Calculated properties

formula & system & theory & remark & vacuum level of the positively polarized surface relative to the negatively polarized surface [eV] \\
\hline
substrate-free Hf$_{0.5}$Zr$_{0.5}$O$_2$ film with a thickness of 4 cation layers, cut parallel to the (001) plane of the polar Pca21 crystal & H$_2$O coverage of 2 per 26 Å² on each side, polar axis along [001], Hf and Zr on alternating planes, faces identified by the as-cut polarization & r²SCAN+rVV10 & not checked against measurements; the film left that phase as it relaxed, and what it became depends on the search; sensitive to the arrangement of H & 0.01 \\
substrate-free HfO$_2$ film with a thickness of 5 cation layers, cut parallel to the (111) plane of the polar Pca21 crystal & c-axis polarization, 3 HCl added to each side of the slab, in-plane cell area 45 Å² & PBEsol on r²SCAN+rVV10 geometries & not checked against measurements; sensitive to the arrangement of H & -1.52 \\
substrate-free ZrO$_2$ film with a thickness of 8 cation layers, cut parallel to the (101) plane of the polar Pca21 crystal & biaxially strained by +1.5%, positive and negative faces capped with OH⁻ and H⁺ respectively, 1 of each per 38 Å² cell, polar axis [001] & PBEsol on r²SCAN+rVV10 geometries & not checked against measurements; sensitive to the arrangement of H & 1.27 \\